DFT results

Mo (molybdenum) in Im$\bar{3}$m, #229, molybdenum vacancy at the unstable stacking fault (USF) on (112) for a slip vector of 1/2[11$\bar{1}$] by DFT-r2SCAN -> relaxation volume far from the fault -5.7 Å3
4H-silicon carbide, V$_{\mathrm{Si}}$–S$_{\mathrm{Si}}$ center, in the lowest-energy configuration along its migration path by DFT-HSE06 (remark: a rival form or path lies close; not checked against measurements) -> relaxation volume in charge state -2 with the Fermi level at the valence band maximum -1.2 Å3, relaxation volume ΔV$_{rel}$ of the -2 charge state, Fermi energy at the conduction band edge -2.0 Å3
β-Si3N4 in P63/m, P on Si's site next to interstitial H, in its lowest form at each charge by DFT-HSE06 (remark: not checked against measurements) -> relaxation volume in charge state -2 with the Fermi level at the valence band maximum 6.7 Å3, relaxation volume ΔV$_{rel}$ of the -2 charge state, Fermi energy at the conduction band edge 2.3 Å3, sensitivity of the defect formation energy to biaxial tensile strain in the (001) plane, charge state -2, electron chemical potential at the VBM -126 meV/%, strain derivative of the defect formation energy for uniaxial stress along [100] (tensile strain positive), charge state -2, E$_{F}$ at the VBM, minimum over defect orientations -71 meV/%, max. dE_f/dε over orientations (uniaxial stress ∥ [100], tensile ε > 0, q = -2, E$_{F}$ = E$_{VBM}$) 22 meV/%
beta-Ga2O3 in C2/m, W on Ga's site, in its lowest form at each charge by DFT-HSE06 (remark: not checked against measurements) -> relaxation volume in charge state +2 with the Fermi level at the valence band maximum 4.9 Å3, relaxation volume ΔV$_{rel}$ of the +2 charge state, Fermi energy at the conduction band edge 19.8 Å3
InP (indium phosphide), V$_{\mathrm{In}}$–Ge$_{\mathrm{In}}$ center, in the lowest-energy configuration along its migration path by DFT-HSE06 (remark: the same calculation in r2SCAN missed its lab check) -> relaxation volume in charge state -2 with the Fermi level at the valence band maximum -31.7 Å3, relaxation volume ΔV$_{rel}$ of the -2 charge state, Fermi energy at the conduction band edge -60.1 Å3
W (tungsten), V$_{\mathrm{W}}$–Ru$_{\mathrm{W}}$ center, in the lowest-energy configuration along its migration path by DFT-PBEsol (remark: this method missed its lab check) -> relaxation volume -7.6 Å3
zinc-blende Si$_{0.5}$Ge$_{0.5}$, Ta$_{\mathrm{i}}$ defect, ordered phase of the alloy, lowest-energy point on the hopping path by DFT-PBEsol (remark: not checked against measurements) -> relaxation volume in charge state +1 with the Fermi level at the valence band maximum 10.4 Å3, relaxation volume ΔV$_{rel}$ of the +1 charge state, Fermi energy at the conduction band edge 7.3 Å3
GaP (gallium phosphide) in F$\bar{4}$3m, #216, Y solute atom at an Ga lattice site, coherent TB on (111),, rotational twin, charge state 0 by r2SCAN (VASP) -> relaxation volume far from the fault 19.3 Å3
Rh in Fm-3m, Sn on Rh's site next to a vacancy of Rh, in the lowest form on its migration path by DFT-PBEsol (remark: this method missed its lab check) -> relaxation volume 0.6 Å3
alpha-alumina in R$\bar{3}$c, #167, V$_{\mathrm{O}}$–F$_{\mathrm{O}}$ center, minimum-energy configuration at every charge state by DFT-HSE06 (remark: not checked against measurements) -> relaxation volume in charge state -1 with the Fermi level at the valence band maximum 8.8 Å3, relaxation volume ΔV$_{rel}$ of the -1 charge state, Fermi energy at the conduction band edge 0.6 Å3, sensitivity of the defect formation energy to biaxial tensile strain in the (001) plane, charge state -1, electron chemical potential at the VBM -171 meV/%, strain derivative of the defect formation energy for uniaxial stress along [100] (tensile strain positive), charge state -1, E$_{F}$ at the VBM, minimum over defect orientations -116 meV/%, max. dE_f/dε over orientations (uniaxial stress ∥ [100], tensile ε > 0, q = -1, E$_{F}$ = E$_{VBM}$) -10 meV/%
alpha-quartz GeO2 in P3121, vacancy of O next to a vacancy of O, in its lowest form at each charge by DD-r2SCAN (remark: not checked against measurements) -> relaxation volume ΔV$_{rel}$ of the 0 charge state -17.2 Å3, strain derivative of the formation energy in charge state 0 under tensile biaxial strain in the (001) plane 44 meV/%, dE_f/dε for uniaxial stress ∥ [100] (ε > 0 in tension, q = 0, min. over orientations) 1 meV/%, rate of change of the formation energy with uniaxial-stress tensile strain along [100], q = 0, highest value over orientations 25 meV/%
theta-tantalum nitride in P$\bar{6}$m2, #187, V$_{\mathrm{Ta}}$–Ti$_{\mathrm{Ta}}$ center, in the lowest-energy configuration along its migration path by DFT-r2SCAN (remark: not checked against measurements) -> relaxation volume -5.3 Å3, solute local moment 0.0 Bohr magnetons, ΔM$_{tot}$ (defective minus pristine cell) 0.7 Bohr magnetons